DFT results

We ran ωB97M-V//r2SCAN+rVV10 on (cyclopentadienyl)tris(dimethylamido)zirconium adsorbed on a full inhibitor layer of aniline (bound by aniline + OH* → C6H6N* + H2O; 4.2 per nm²) on amorphous HfO2 with 6.7 OH per 100 Å² of surface (1.19 nm² cell) (remark: not checked against measurements; one patch of a glass that a learned potential made) and found that its molecular ΔE_ads (negative for binding) is -0.86 eV.
We ran r2SCAN+rVV10 on (ethylcyclopentadienyl)(pyrrolyl)ruthenium adsorbed on uncovered cubic TaN(100) in a distorted form (1.54 nm² cell) (remark: not checked against measurements; a structure isn't fully relaxed; the adsorbed molecule has a nearly broken bond; the ideal slab's distortion is peculiar to this cell) and found that its molecular ΔE_ads (negative for binding) is -3.30 eV.
We ran optB88-vdW//r2SCAN+rVV10 on tetrakis(dimethylamido)hafnium adsorbed on a full inhibitor layer of (dimethylamino)trimethylsilane (bound by SiMe3(NMe2) → SiC3H9* + C2H6N*; 1.2 per nm²) on W(110), with half a layer of O in threefold hollows (2×1) (1.70 nm² cell) (remark: not checked against measurements) and found that its molecular ΔE_ads (negative for binding) is -1.08 eV.
We ran optB88-vdW//r2SCAN+rVV10 on bis(acetylacetonato)dioxomolybdenum adsorbed on TiN(111), with a full layer of O in the places of the next N, and H on one O in three (1.62 nm² cell) (remark: not checked against measurements; includes a rearrangement of the surface) and found that its molecular ΔE_ads (negative for binding) is -1.80 eV.
When tris(acetylacetonato)rhodium adsorbed on clean ruthenium (0001) surface (1.57 nm² cell) is calculated with optB88-vdW//r2SCAN+rVV10 (remark: not checked against measurements; crowded by its periodic images; the adsorbed molecule has a nearly broken bond), the molecular ΔE_ads (negative for binding) is -3.39 eV.
When tricarbonyl(trimethylenemethane)ruthenium adsorbed on clean copper (110) surface (1.08 nm² cell) is calculated with optB88-vdW//r2SCAN+rVV10 (remark: not checked against measurements; the adsorbed molecule has a nearly broken bond), the molecular ΔE_ads (negative for binding) is -2.06 eV.
When MoO2Cl2 adsorbed on a full inhibitor layer of (dimethylamino)dimethyl(octyl)silane (bound by SiMe2(nOct)(NMe2) + H* → SiC10H23* + C2H7N; 2.8 per nm²), less one molecule per cell, on amorphous SiO2 with 4.1 OH per 100 Å² of surface (1.45 nm² cell) is calculated with rev-vdW-DF2//r2SCAN+rVV10 (remark: not checked against measurements; one patch of a glass that a learned potential made; the reference layer relaxed to a lower form; the slab has a lower form), the molecular ΔE_ads (negative for binding) is -0.49 eV.
When MoO2Cl2 adsorbed on a full inhibitor layer of (dimethylamino)dimethyl(octyl)silane (bound by SiMe2(nOct)(NMe2) + H* → SiC10H23* + C2H7N; 2.7 per nm²) on amorphous Al2O3 with 7.2 OH per 100 Å² of surface (1.11 nm² cell) is calculated with optB88-vdW//r2SCAN+rVV10 (remark: not checked against measurements; one patch of a glass that a learned potential made; the slab has a lower form), the molecular ΔE_ads (negative for binding) is -0.82 eV.
We ran optB88-vdW//r2SCAN+rVV10 on H2O adsorbed on a full inhibitor layer of aniline (bound by aniline → C6H6N* + H*; 4.5 per nm²) on bare C54-TiSi2(001) slab (1.57 nm² cell) (remark: r2SCAN+rVV10 missed its lab check on layers' densities and losses; the slab has a lower form) and found that its molecular ΔE_ads (negative for binding) is -0.80 eV.
We ran optB88-vdW//r2SCAN+rVV10 on Mo(CO)6 adsorbed on a full inhibitor layer of hexanethiol (bound by HexSH → C6H13S* + ½ H2; 5.9 per nm²), less one molecule per cell, on clean molybdenum (110) surface (1.54 nm² cell) (remark: not checked against measurements; the reference layer relaxed to a lower form) and found that its molecular ΔE_ads (negative for binding) is -0.46 eV.
We ran ωB97M-V//r2SCAN+rVV10 on tris(acetylacetonato)iridium adsorbed on amorphous Si3N4 with 4.3 NH2 and 4.3 NH per nm² (2.33 nm² cell) (remark: not checked against measurements; one patch of a glass that a learned potential made; the slab has a lower form) and found that its molecular ΔE_ads (negative for binding) is -1.18 eV.
When bis(ethylcyclopentadienyl)ruthenium adsorbed on a full inhibitor layer of (dimethylamino)trimethylsilane (bound by SiMe3(NMe2) + H* → SiC3H9* + C2H7N; 2.8 per nm²), less one molecule per cell, on wurtzite-type CoO(0001) surface with a bridging OH coverage of 5.7 nm⁻² (model of the native oxide of Co) (1.40 nm² cell) is calculated with r2SCAN+rVV10 (remark: not checked against measurements), the molecular ΔE_ads (negative for binding) is -1.02 eV.